zinc-blende BeS (F-43m), +1.6% uniaxial strain along [111] / GW (G0W0 from PBE) / theoretical smallest valence-to-conduction band gap at the same k-point 7.109 eV
B3 zinc oxide, +1.5% biaxial strain in the (111) plane / HSE06@PBE / theoretical smallest valence-to-conduction band gap at the same k-point 2.365 eV; vs experiment: unstrained ZnO (zinc blende, F-43m): band gap 3.27 eV